Calculated properties

InS (space group C2/m); HSE06 with spin-orbit coupling where it matters, averaged at 300 K, over all directions; mean hole mass in HSE06: 0.50 mₑ
K4AgPO4 (space group P21/m), carriers: holes; HSE06 with spin-orbit coupling where it matters, averaged at 300 K, over all directions; mean hole mass in HSE06: 1.19 mₑ
CsInTe2 (space group I-4m2), carriers: both; HSE06 with spin-orbit coupling where it matters, averaged at 300 K, over all directions; mean hole mass in HSE06: 0.95 mₑ
Sr4As2O (space group I4/mmm); HSE06 with spin-orbit coupling where it matters, averaged at 300 K, over all directions; mean hole mass in HSE06: 0.81 mₑ
Ag2MgTe2 (space group P42/nmc); HSE06 with spin-orbit coupling where it matters, averaged at 300 K, over all directions; mean hole mass in HSE06: 0.39 mₑ
Sr4Sb2Se (space group Cc), carriers: both; HSE06 with spin-orbit coupling where it matters, averaged at 300 K, over all directions; mean hole mass in HSE06: 0.43 mₑ
ordered Hg0.5Zn0.5BeTe2 (space group P-4m2); HSE06 with spin-orbit coupling where it matters, averaged at 300 K, over all directions; mean hole mass in HSE06: 0.32 mₑ
germanium monoselenide (GeSe) (space group R-3m), carriers: holes; HSE06 with spin-orbit coupling where it matters, averaged at 300 K, over all directions; mean hole mass in HSE06: 0.49 mₑ
hexagonal indium(III) nitride; HSE06 with spin-orbit coupling where it matters, averaged at 300 K; mean hole mass in HSE06: 1.49 mₑ
Mg2ZnAs2 (space group Fdd2), carriers: both; HSE06 with spin-orbit coupling where it matters, averaged at 300 K, over all directions; mean hole mass in HSE06: 0.42 mₑ
Li2ZnTe2 (space group Fdd2), carriers: both; HSE06 with spin-orbit coupling where it matters, averaged at 300 K, over all directions; mean hole mass in HSE06: 0.63 mₑ
Sr3PbO4 (space group R3m); HSE06 with spin-orbit coupling where it matters, averaged at 300 K, over all directions; mean hole mass in HSE06: 0.48 mₑ